First-principles data

Formula	Symmetry	System	Theory	Remark	Vacancy–solute binding energy, positive for attraction [eV]
Ni2Al3	P-3m1	Fe migration by the vacancy mechanism, on Al's site, paired with a vacancy of Al	PBEsol on r²SCAN geometries	not checked against measurements	0.10